Computed values

* Ni2As2O7 (space group C2/m), at 15 GPa: DFT (PBEsol) (remark: without LO-TO splitting) ω<sub>max</sub>(Γ) 1056 cm-1
* MgIn2Se4 (space group R-3m): DFT (LDA) (remark: without LO-TO splitting) ω<sub>max</sub>(Γ) 271 cm-1